When Al (Fm-3m) is measured, the mean surface energy is 0.98 J/m² (crystal-vapor). Calculations on Al(701) surface (space group Fm-3m, no. 225) (vicinal to (100), no surface reconstruction) with RPBE on rescaled PBEsol geometries (remark: not checked against measurements) yield a surface energy of 0.91 J/m2.

With HSE06 on r2SCAN geometries, we obtain for an O atom (bonded to 3 In; 3.86 Å from the defect) at interstitial H (charge -1; as a hydroxyl; nearest metals Ga at 2.4 Å, In at 2.5 Å, Ga at 2.6 Å, In at 2.6 Å and In at 2.7 Å) in a-In-Ga-O (cation ratio In:Ga = 2:1) (remark: such values missed their lab check; a learned potential made the glass; metals trap two of the electrons, and in HSE06 such forms are almost never as stable as charge +1) a quadrupole coupling C_Q of ¹⁷O of -2.20 MHz.

Calculations on the reaction MoO2Br* + H2 → MoHOBr(OH)* on β-Si3N4(0001) with 6.0 OH and 6.0 NH per nm², carrying the product of O-H* + MoO2Br2 → O-MoO2Br* + HBr (surface cell area 1.50 nm²) with r2SCAN+rVV10 (remark: the reference surface relaxed to a lower form; the slab has a lower form) yield a H-O distance at the transition state (a bond that the reaction forms) of 1.22 Å, a Mo-H distance at the transition state (a bond that the reaction forms) of 1.87 Å, a H-H distance at the transition state (a bond that the reaction breaks) of 1.10 Å and a lower bound on the transition state's imaginary frequency of 1538 cm-1.

With HSE06 on r2SCAN geometries, we obtain for the γ-line for a rigid shift of 1/2[1-10] on the (111) plane of Si (space group Fd-3m, no. 227) (on the shuffle plane, electron density n_e = 2×10²⁰ /cm³ (free carriers)) (remark: not checked against measurements; the cell has little or no gap) a unstable stacking fault energy (relaxed only along the normal) of 1845 mJ/m².